When tetragonal Sr2Rh3PtAs4 (#115) is calculated with DFT (r2SCAN), the formation energy per atom is -0.83 eV atom⁻¹.